{"formula": "Ru (0001), bare", "case": "tetrakis(dimethylamido)hafnium adsorbed on a full inhibitor layer of pyridine (bound by pyridine → pyridine*; 2.5 per nm²), 1.57 nm² periodic slab model", "xc": "rev-vdW-DF2//r2SCAN+rVV10", "remark": "not checked against measurements", "molecular adsorption energy (negative if bound) [eV]": -0.77}
{"formula": "alpha-Al2O3", "sg": "R-3c", "case": "interstitial Al, charge -1, atom: O with 4 Al at 1.82 to 2.33 Å, 3.3 Å from the defect", "xc": "HSE06 ΔSCF on r2SCAN geometries", "remark": "such values missed their lab check", "core-level O 1s binding-energy shift (relative to the perfect crystal) [eV]": -1.02}
{"formula": "the gas-phase protolysis SiH2Cl2 + (CH3)2NNH2 → SiHCl2NHN(CH3)2 + H2", "xc": "ωB97M-V//ωB97X-D3(BJ)", "Eckart tunneling factor at the highest transition state (100 °C)": 7.5, "Eckart tunneling factor at the highest transition state (200 °C)": 2.9, "Eckart tunneling factor at the highest transition state (300 °C)": 2, "Eckart tunneling factor at the highest transition state (400 °C)": 1.6}
{"formula": "the gas-phase reaction Mo(thd)3 + H2 → MoH(thd)2 + Hthd", "case": "thd: 2,2,6,6-tetramethyl-3,5-heptanedionato", "xc": "PBE0-D3(BJ)", "remark": "not checked against measurements", "reaction enthalpy at 298 K [kJ/mol]": 186.9, "reaction entropy at 298 K and 1 bar [J/(mol K)]": 90}